one Cu adatom on Cu(111) with substitutional Ag at x = 0.25 in the first atomic layer by DFT (PBEsol) (remark: the same calculation in r2SCAN+rVV10 missed its lab check on metal adatoms; the added element's arrangement is assumed) -> adsorption energy referenced to the isolated gas-phase atom (negative if bound) -3.244 eV